DFT results

We ran rev-vdW-DF2 on Pt(CH2)(CH3)(cod) adsorbed on Pt(111) (cod: 1,5-cyclooctadiene) (remark: an adsorbate's ring lies on the surface, and has nearly left its metal) and found that its shortest bond from adsorbate Pt to surface Pt is 2.54 Å, its shortest bond from adsorbate C to surface Pt is 2.01 Å, its longest Pt-C bond length within the adsorbate is 2.12 Å and its longest C-C bond length within the adsorbate is 1.54 Å.